First-principles data

Compound & Space group & Case & Functional & Mean distance to the nearest neighbour [Å] & Distance between the film's outermost nuclei [Å] & Shortest distance between two atoms [Å] \\
\hline
MgZr$_3$N$_4$ & I4/mmm & (100) facet, 11.3 Å film & r²SCAN & 2.205 & 9.094 & 2.098 \\